## amorphous SiO2 surface with an OH density of 4.1 nm⁻², bis(ethylcyclopentadienyl)ruthenium adsorbed on a full inhibitor layer of (dimethylamino)dimethyl(3,3,3-trifluoropropyl)silane (bound by SiMe2(C2H4CF3)(NMe2) + H* → SiC5H10F3* + C2H7N; 2.1 per nm²), cell footprint 1.45 nm², gas pressure set to 10 Pa
transition-state theory on rev-vdW-DF2//r2SCAN+rVV10 results
remark: not checked against measurements; one patch of a glass that a learned potential made; the slab has a lower form; with estimated vibrations
common logarithm of the fraction of sites occupied by the intact molecule at equilibrium at 250 °C, disregarding reactions: -8.7

## clean copper (111) surface, HfCl4 adsorbed on a full inhibitor layer of phenylphosphonic acid (bound by PhPO3H2 → PC6H6O3* + ½ H2; 4.7 per nm²), supercell area of 1.48 nm²
r2SCAN+rVV10 results
remark: not checked against measurements
non-dissociative adsorption energy (negative if bound): -0.44 eV